DFT results

B3LYP-D4/C-PCM with no outer waters predicts that [Au(C2H3N3)(H2O)3]³⁺ in aqueous solution (square planar, singlet, ligand bound by 1 ring N, protonated at ring N; ligand, in any protonation state: 1,2,4-triazole) has an Au-N(ring) coordination bond length of 1.986 Å, a min. Au–water bond length of 2.008 Å and a max. gold–water bond length r(Au–Ow) of 2.035 Å.
B3LYP-D4/C-PCM with no outer waters predicts that [Au(C3H4N2)(H2O)3]³⁺ in aqueous solution (square planar, singlet, ligand bound by 1 ring N, protonated at ring N; ligand, in any protonation state: pyrazole) has an Au-N(ring) coordination bond length of 1.980 Å, a min. Au–water bond length of 2.010 Å and a max. gold–water bond length r(Au–Ow) of 2.039 Å.